Calculated properties

According to DFT-r2SCAN, orthorhombic CaIrZn3 (Cmcm, #63) has an iridium 5d occupation number per atom of 8.6, an Ir 5d-band center vs. EF (occupied states) of -2.55 eV, a zinc 3d occupation number per atom of 10 and a Zn 3d-band center vs. EF (occupied states) of -7.45 eV.

At the DFT-r2SCAN level, cubic IrLaPdY (F-43m, #216) shows a lanthanum 5d occupation number per atom of 2.3, a La 5d-band center vs. EF (occupied states) of -2.89 eV, a lanthanum 4f occupation number per atom of 0.2, a La 4f-band center vs. EF (occupied states) of -2.41 eV, an yttrium 4d occupation number per atom of 1.9 and an Y 4d-band center vs. EF (occupied states) of -2.70 eV.

At the DFT-r2SCAN level, hexagonal Bi2Hf6Ni (P-62m, #189) shows a bismuth 6p occupation number per atom of 3.6 and a Bi 6p-band center vs. EF (occupied states) of -3.90 eV.

At the DFT-r2SCAN level, monoclinic CuF6GaSr (C2, #5) shows a fluorine 2p occupation number per atom of 5.7 and a centroid of the occupied F 2p PDOS (E_VBM = 0) of -6.53 eV.

At the DFT-r2SCAN level, orthorhombic B2Cr3W (Fmm2, #42) shows a tungsten 5d occupation number per atom of 4.9, a W 5d-band center vs. EF (occupied states) of -3.47 eV, a chromium 3d occupation number per atom of 5.1, a Cr 3d-band center vs. EF (occupied states) of -2.40 eV, a boron 2p occupation number per atom of 2.6 and a B 2p-band center vs. EF (occupied states) of -4.45 eV.

At the r²SCAN+rVV10 level, tetragonal Ba2F2Sb3Sr4 (I4/mmm, #139) shows a fluorine 2p occupation number per atom of 5.8 and a F 2p-band center vs. EF (occupied states) of -8.53 eV.

At the DFT-r2SCAN level, orthorhombic IrPtTi2 (Cmmm, #65) shows a titanium 3d occupation number per atom of 2.8, a Ti 3d-band center vs. EF (occupied states) of -2.34 eV, an iridium 5d occupation number per atom of 8.0, an Ir 5d-band center vs. EF (occupied states) of -3.24 eV, a platinum 5d occupation number per atom of 8.9 and a Pt 5d-band center vs. EF (occupied states) of -4.36 eV.

At the DFT-r2SCAN level, tetragonal Ge3Lu5O (I4/mcm, #140) shows a germanium 4p occupation number per atom of 3.2, a Ge 4p-band center vs. EF (occupied states) of -2.62 eV, an oxygen 2p occupation number per atom of 4.8 and an O 2p-band center vs. EF (occupied states) of -6.47 eV.